[rev-vdW-DF2] reaction CH3CO* + O* → CH2CO* + OH* on the Mo(110) surface: C–H distance in the transition state, breaking bond = 1.49 Å, d(H–O) at the transition state for the incipient bond = 1.21 Å, magnitude of the imaginary frequency at the transition state in the rigid-slab approximation = 1345 1/cm, transition-state net Bader charge of the adsorbate = -1.94 e, ΔZPE‡ (forward) = -0.12 eV
[rev-vdW-DF2] reaction CH3C(O)CHCHCHCH* + O* → CH3C(O)CHCHCHC* + OH* on the Ru(0001) surface (remark: close to its periodic image, so may depend on the cell's size): C–H distance in the transition state, breaking bond = 1.48 Å, d(H–O) at the transition state for the incipient bond = 1.26 Å, magnitude of the imaginary frequency at the transition state in the rigid-slab approximation = 1594 1/cm, transition-state net Bader charge of the adsorbate = -1.59 e, ΔZPE‡ (forward) = -0.12 eV
[rev-vdW-DF2] reaction Rh(acac)(cod)* → Rh(cyclo[CH2CH2CHCHCH2CHCHCH])(acac)* + H* on Rh(211), acac: acetylacetonate, cod: 1,5-cyclooctadiene: C–H distance in the transition state, breaking bond = 1.47 Å, magnitude of the imaginary frequency at the transition state in the rigid-slab approximation = 771 1/cm, transition-state net Bader charge of the adsorbate = -0.40 e, ΔZPE‡ (forward) = -0.19 eV
[rev-vdW-DF2] cyclo[CH(O)CH2CH2CHCHCH2CH2CH]_ad + O_ad → cyclo[CCH(O)CH2CH2CHCHCH2CH2]_ad + OH_ad on the (111) surface of Ir: C–H distance in the transition state, breaking bond = 1.32 Å, d(H–O) at the transition state for the incipient bond = 1.27 Å, magnitude of the imaginary frequency at the transition state in the rigid-slab approximation = 1388 1/cm, transition-state net Bader charge of the adsorbate = -1.07 e, ΔZPE‡ (forward) = -0.08 eV